{"compound": "CsAsTe2", "space_group": "#14", "method": "r2SCAN+rVV10", "mean Bader basin volume (Cs) [Å³]": 38.7, "mean Bader basin volume (As) [Å³]": 25.3, "mean Bader basin volume (Te) [Å³]": 44.5}
{"compound": "GdCrON", "space_group": "#29", "method": "r2SCAN", "energy of formation [eV per atom]": -1.8}